Calculated properties

## LaAgTeS [R-3m], (10-14) surface, ending in AgS over LaTe, from the bulk band edges
HSE results
electron affinity: 2.9 eV

## InVO4-I(001) surface, 2 O termination above In, from the bulk band edges
r²SCAN results
electron affinity: 4.3 eV

## In2Mo3O12 [Pbcn], (010) surface, ending in 4 O over Mo and 2 Mo, from the bulk band edges
r²SCAN results
electron affinity: 5.6 eV

## Mn3(AsO4)2(011) surface [P2_1/c], half a layer of O termination above Mn, half a layer of O and As, from the bulk band edges
r²SCAN+U results
electron affinity: 4.3 eV

## TbH2Br(0001) surface [R-3m], Br termination above Tb, from the bulk band edges
HSE results
remark: 4f levels left out
electron affinity: 3.2 eV

## Zn2SnSiP4(001) surface [I-4], half a layer of P termination above ZnSi, from the bulk band edges
HSE results
electron affinity: 4.2 eV

## KZn(HPO4)(H2PO4)·H2O(100) surface [P-1], H termination above O (out of HO2), HO (out of HO2) and HO, from the bulk band edges
HSE results
electron affinity: 2.4 eV

## CsCoCl3·2H2O [Pcca], (100) surface, ending in CsCl over H, from the bulk band edges
HSE results
electron affinity: 1.9 eV